Simulation summary

- TaNb5N6 (space group P-6m2): DFT (PBEsol) energy of formation -1.37 eV/atom
- stishovite (SiO2) (space group P42/mnm), (110) face, 15.0 Å thick layer: DFT-LDA ionization energy 8.22 eV; vs observed: SiO2 (amorphous): ionisation energy 9.4 eV
- ordered ZnSn0.5Ge0.5O3 (space group R3): SevenNet-0 (machine-learned potential) volume 11.1 Å³/atom
- ordered W0.5Mo0.5SeTe (space group Cm): rev-vdW-DF2 volume 23.1 Å³/atom
- Ga2AlAs3 (space group P3m1), substitutional Fe impurity at the Ga site (site 1 of 2), 1 in every 8 substituted: r2SCAN meta-GGA lattice constant a 4.013 Å, lattice constant c 9.801 Å, mean distance from the doped site to its 4 nearest neighbours 2.432 Å, change in volume per atom -0.057 %
- CoRu (space group P4/mmm): DFT-LDA density of states within about 0.2 eV of the Fermi level 1.471 states/eV per atom, mean Fermi velocity 3.897 10⁵ m/s
- ordered AlAs0.5Sb0.5 (space group R3m), neutral antisite Sb on the Al sublattice (next to 1 As and 3 Sb), 28-atom cell, chemical potentials of the pure elements: MACE-MPA-0 (machine-learned potential) defect formation energy 1.40 eV
- zincblende AlAs, neutral antisite Al on the As sublattice, 32-atom simulation cell: HSE06+D3(BJ) calculated widest gap near the Fermi level 1.070 eV, calculated gap between filled and empty levels 0.000 eV; vs observed: undoped AlAs (F-43m): band gap 2.2 eV (0 K)
- (0001)-oriented hcp Mn surface, 12.0 Å thick layer: r2SCAN meta-GGA (remark: doubtful: it includes the strain energy of another functional's geometry) surface energy 2.74 J/m2
- 2H-WS2, neutral antisite W on the S sublattice, 24-atom simulation cell: rev-vdW-DF2 net spin moment of the cell 2.003 μB, largest spin moment on one atom 1.289 μB
- (010)-oriented TiMo surface (space group Cmmm), 11.6 Å thick layer: revPBE density of states within about 0.2 eV of the Fermi level 1.243 states/eV per atom
- LiAgNb2O6 (space group R3): PET-OMAD-S (machine-learned potential) volume 12.1 Å³/atom
- (0001)-oriented hcp Ag surface, 11.8 Å thick layer: DFT (PBE) (remark: doubtful: it includes the strain energy of another functional's geometry) surface energy 0.71 J/m2; vs observed: Ag (Fm-3m): mean surface energy 1.14 J/m² (crystal-vapor)
- Mg4SeTe3 (space group Cm), (010) surface, 9.0 Å film: DFT (PBE) surface energy 0.29 J/m2
- ordered Ga0.5Al0.5As (space group P3m1), neutral As vacancy (site 1 of 6), 48-atom cell, chemical potentials of the pure elements: PET-OMat-S (machine-learned potential) defect formation energy 3.51 eV
- rock-salt BaSe (space group Fm-3m), (110) surface, 9.3 Å film: DFT (PBEsol) surface energy 0.64 J/m2